Simulation summary

RbSnSe2S in P-1 by r²SCAN+rVV10 → elastic constant (C11) 68.7 GPa, elastic constant (C12) 8.7 GPa, elastic constant (C13) 27.6 GPa, elastic constant (C22) 20.5 GPa, elastic constant (C23) 15.6 GPa, elastic constant (C33) 46.7 GPa
Ba3Bi(BO3)3 in R-3, No. 148 by r2SCAN → elastic constant (C15) 8.4 GPa
V2WMoC3 in Cm by r2SCAN → elastic constant (C11) 508 GPa, elastic constant (C12) 171 GPa, elastic constant (C13) 180 GPa, elastic constant (C22) 482 GPa, elastic constant (C23) 100 GPa, elastic constant (C33) 563 GPa
NiPdAu2O4 in C2/m, No. 12 by r²SCAN+U → elastic constant (C44) 51.4 GPa, elastic constant (C55) 35.1 GPa, elastic constant (C66) 29.3 GPa, elastic constant (C15) 34.2 GPa, elastic constant (C25) 8.7 GPa, elastic constant (C35) 0.6 GPa
Sr2Cu in C2/m, No. 12 by r²SCAN+rVV10 → elastic constant (C44) 13.7 GPa, elastic constant (C55) 10.5 GPa, elastic constant (C66) 9.4 GPa, elastic constant (C15) 0.4 GPa, elastic constant (C25) 0.4 GPa, elastic constant (C35) -1.1 GPa
LaSc5Ru6 in Immm, No. 71 by r2SCAN → elastic constant (C11) 222 GPa, elastic constant (C12) 81.5 GPa, elastic constant (C13) 122 GPa, elastic constant (C22) 262 GPa, elastic constant (C23) 77.9 GPa, elastic constant (C33) 218 GPa
Ba2SiTe4 in P2_1/m, No. 11 by r²SCAN+rVV10 → elastic constant (C44) 15.9 GPa, elastic constant (C55) 19.0 GPa, elastic constant (C66) 7.1 GPa, elastic constant (C15) -13.2 GPa, elastic constant (C25) 0.8 GPa, elastic constant (C35) 6.5 GPa
CoGa2S4 in I-4, No. 82 by r2SCAN → elastic constant (C16) 0.1 GPa
Y3MgRhPt2Zn2 in Amm2, No. 38 by r2SCAN → elastic constant (C44) 31.1 GPa, elastic constant (C55) 45.6 GPa, elastic constant (C66) 48.5 GPa
K3GaO3 in C2/m by r2SCAN → elastic constant (C46) 7.5 GPa
Ta6Mo in I4/mmm, No. 139 by r2SCAN → elastic constant (C11) 300 GPa, elastic constant (C12) 171 GPa, elastic constant (C13) 167 GPa, elastic constant (C33) 288 GPa, elastic constant (C44) 59.3 GPa, elastic constant (C66) 60.9 GPa
C5H9N2O8Tm in C222_1, No. 20 by r²SCAN+rVV10 → elastic constant (C11) 77.8 GPa, elastic constant (C12) 37.4 GPa, elastic constant (C13) 33.0 GPa, elastic constant (C22) 97.7 GPa, elastic constant (C23) 51.5 GPa, elastic constant (C33) 51.4 GPa
BaSr3Bi4O12 in P1, No. 1 by r2SCAN → elastic constant (C45) -2.0 GPa, elastic constant (C46) 4.3 GPa, elastic constant (C56) -1.1 GPa
FeOTe in Pmma, No. 51 by r²SCAN+rVV10 → elastic constant (C11) 184 GPa, elastic constant (C12) 18.9 GPa, elastic constant (C13) 178 GPa, elastic constant (C22) 129 GPa, elastic constant (C23) 29.8 GPa, elastic constant (C33) 279 GPa
Sc8CoPt2 in C2/m, No. 12 by r2SCAN → elastic constant (C44) 36.8 GPa, elastic constant (C55) 31.9 GPa, elastic constant (C66) 29.2 GPa, elastic constant (C15) -4.2 GPa, elastic constant (C25) 1.3 GPa, elastic constant (C35) -6.4 GPa
Mg2TaN3 in C2/m by r2SCAN → elastic constant (C11) 453 GPa, elastic constant (C12) 106 GPa, elastic constant (C13) 65.7 GPa, elastic constant (C22) 457 GPa, elastic constant (C23) 65.5 GPa, elastic constant (C33) 419 GPa
Sc5In4Ga in P4/mmm, No. 123 by r2SCAN → elastic constant (C11) 103 GPa, elastic constant (C12) 58.3 GPa, elastic constant (C13) 56.8 GPa, elastic constant (C33) 117 GPa, elastic constant (C44) 62.0 GPa, elastic constant (C66) 52.2 GPa
Zn2Mn3O8 in P6_3mc, No. 186 by r²SCAN+U → elastic constant (C11) 343 GPa, elastic constant (C12) 129 GPa, elastic constant (C13) 106 GPa, elastic constant (C33) 208 GPa, elastic constant (C44) 43.1 GPa
GaPO3Se in P1, No. 1 by r2SCAN → elastic constant (C44) 18.4 GPa, elastic constant (C55) 26.7 GPa, elastic constant (C66) 21.9 GPa, elastic constant (C14) 12.6 GPa, elastic constant (C15) -2.5 GPa, elastic constant (C16) -2.6 GPa
CaRu2GeN in Cmcm, No. 63 by r2SCAN → elastic constant (C44) 61.5 GPa, elastic constant (C55) 73.2 GPa, elastic constant (C66) 65.8 GPa
La2GeSi in C2/m, No. 12 by r2SCAN → elastic constant (C11) 83.6 GPa, elastic constant (C12) 46.5 GPa, elastic constant (C13) 41.4 GPa, elastic constant (C22) 114 GPa, elastic constant (C23) 49.9 GPa, elastic constant (C33) 130 GPa
CaPtIrO6 in P-31c by r2SCAN → elastic constant (C11) 231 GPa, elastic constant (C12) 124 GPa, elastic constant (C13) 74.9 GPa, elastic constant (C33) 103 GPa, elastic constant (C44) 48.5 GPa, elastic constant (C15) 7.5 GPa
Y6Bi3SbTe2 in C2/m, No. 12 by r²SCAN+rVV10 → elastic constant (C44) 67.6 GPa, elastic constant (C55) 31.6 GPa, elastic constant (C66) 27.7 GPa, elastic constant (C15) 17.9 GPa, elastic constant (C25) -9.8 GPa, elastic constant (C35) -8.0 GPa
RbBSe3 in P2_1/c, No. 14 by r²SCAN+rVV10 → elastic constant (C46) -0.1 GPa